First-principles data

| Formula | Symmetry | Functional | Unscreened plasma frequency [eV] | RMS Fermi velocity [×10⁵ m/s] | Interconnect figure of merit ρλ [×10⁻¹⁶ Ω m²] | Plasma frequency along the direction where it is lowest [eV] | Largest principal value of ωp [eV] | Figure of merit ρλ along the optimal transport axis [×10⁻¹⁶ Ω m²] |
|---|---|---|---|---|---|---|---|---|
| hexagonal TiSb (titanium monoantimonide) | #194 | r2SCAN | 1.56 | 1.98 | 45.8 | 0.97 | 1.79 | 36.7 |